Calculated properties

PBE0-1/3 gives a neutral Si vacancy (site 7 of 10) in Sn3GeSi10 (R3m) (42-atom cell) (remark: doubtful: the run may have ended in a false, metastable or unconverged electronic or spin state) a theoretical electronic gap between occupied and empty levels of 0.000 eV, a cell spin magnetic moment of 0.000 Bohr magnetons and a largest local spin magnetic moment μ$_{spin}$ of 0.042 Bohr magnetons.

HSE predicts that substitutional Zr on the Nb site in Nb$_{4}$Co$_{5}$Sb$_{5}$ (I$\bar{4}$) (1 in 8) has a theoretical electronic gap between occupied and empty levels of 0.000 eV.

PBE0 predicts that ordered Ga$_{0.5}$Al$_{0.5}$As$_{0.5}$Sb$_{0.5}$ (P3m1) has a theoretical electronic gap between occupied and empty levels of 1.174 eV.

r2SCAN+rVV10 predicts that In$_{4}$NP$_{2}$As (Pm) has a theoretical electronic gap between occupied and empty levels of 0.000 eV.

r2SCAN+rVV10 predicts that a neutral Ge interstitial in ordered GeSb$_{2}$S$_{0.5}$Te$_{3.5}$ (Pm) (28-atom cell) has a theoretical electronic gap between occupied and empty levels of 0.000 eV and a theoretical largest eigenvalue gap in the neighborhood of the Fermi level of 0.208 eV.

BLYP gives chalcopyrite ZnGeAs2 (I-42d) a theoretical electronic gap between occupied and empty levels of 0.048 eV.

rVV10 predicts that substitutional Re on the Hf site in HfS$_{3}$ (hafnium trisulphide) (P2$_{1}$/m) (1 in 8) has a theoretical electronic gap between occupied and empty levels of 0.000 eV.

HSE gives a neutral N vacancy (next to 4 In, 1 Sc and 1 Y) in YScIn$_{2}$N$_{4}$ (I4/mmm) (32-atom cell) a theoretical electronic gap between occupied and empty levels of 0.000 eV.

HSE06+D3(BJ) predicts that substitutional Na on the As site (3-fold site) in alpha-diarsenic tritelluride (C2/m) (1 in 12) has a theoretical electronic gap between occupied and empty levels of 0.000 eV.

BEEF-vdW gives InGa3PAs3 (Amm2) a theoretical electronic gap between occupied and empty levels of 0.092 eV.

PBE0 predicts that substitutional Pd on the Cu site in 3R-copper(I) gallium oxide (7.69% Pd) has a theoretical electronic gap between occupied and empty levels of 2.042 eV, a cell spin magnetic moment of 1 Bohr magnetons and a largest local spin magnetic moment μ$_{spin}$ of 0.455 Bohr magnetons.

HSE gives substitutional Ga on the Ge site (site 3 of 4) in ordered Ge$_{0.7}$Si$_{0.3}$ (I$\bar{4}$m2) (1 in 21) a theoretical electronic gap between occupied and empty levels of 0.000 eV.

HSE predicts that Ge substituting for Sb (site 5 of 7) in In4Al3Sb7 (Cm) (1 in 21) has a theoretical electronic gap between occupied and empty levels of 0.000 eV.

mBEEF predicts that In substituting for Hg in K2HgSnSe4 (I-42m) (1 in 4) (remark: doubtful: a missing or small moment may come from starting with too little spin, or none) has a theoretical electronic gap between occupied and empty levels of 0.000 eV.

HSE gives substitutional Ge on the N site in antiperovskite Sr$_{3}$NBi (1 in 7) a theoretical electronic gap between occupied and empty levels of 0.000 eV.

r²SCAN predicts that a neutral Sn antisite on the Ge site (site 1 of 5) in SnGe$_{11}$ (P31m) (36-atom cell) has a theoretical electronic gap between occupied and empty levels of 0.000 eV.

vdW-DF gives substitutional vanadium on the Sc site (site 1 of 2) in Y$_{3}$ScO$_{6}$ (R$\bar{3}$) (1 in 4) a theoretical electronic gap between occupied and empty levels of 0.462 eV.

HSE predicts that substitutional Sc on the Zn site (site 2 of 3) in 6H-zinc monosulfide (1 in 18) has a theoretical electronic gap between occupied and empty levels of 0.000 eV and a cell spin magnetic moment of 1 Bohr magnetons.

PBE0 predicts that a neutral Se vacancy in Co$_{3}$Se$_{4}$O$_{10}$Cl$_{2}$ (C2/m) (38-atom cell) has a theoretical electronic gap between occupied and empty levels of 2.004 eV, a cell spin magnetic moment of 20 Bohr magnetons and a largest local spin magnetic moment μ$_{spin}$ of 3.078 Bohr magnetons.

TASK predicts that substitutional Te on the As site (3-fold site) in As$_{2}$Se$_{3}$ (diarsenic triselenide) (C2/m) (25% Te) has a theoretical electronic gap between occupied and empty levels of 0.000 eV.

HSE06+D3(BJ) gives Bi substituting for Se (site 2 of 4) in SiSe2 (P21/c) (1 in 16) a theoretical electronic gap between occupied and empty levels of 0.961 eV, a cell spin magnetic moment of 1 Bohr magnetons and a largest local spin magnetic moment μ$_{spin}$ of 0.312 Bohr magnetons.

r2SCANh predicts that V substituting for Hg in Cu2HgSnTe4 (I-42m) (1 in 4) (remark: doubtful: the moment doesn't fit the electron count, so bands are partly filled on this k-mesh) has a theoretical electronic gap between occupied and empty levels of 0.000 eV, a cell spin magnetic moment of 2.5 Bohr magnetons and a largest local spin magnetic moment μ$_{spin}$ of 2.517 Bohr magnetons.

DFT-LDA predicts that Pt$_{2}$AgSe$_{4}$ (P2/m) has a theoretical electronic gap between occupied and empty levels of 0.000 eV.

HSE predicts that a neutral O vacancy (site 3 of 4) in CuZn$_{2}$P$_{2}$O$_{8}$ (P$\bar{1}$) (26-atom cell) has a theoretical electronic gap between occupied and empty levels of 2.326 eV, a cell spin magnetic moment of 2 Bohr magnetons and a largest local spin magnetic moment μ$_{spin}$ of 0.772 Bohr magnetons.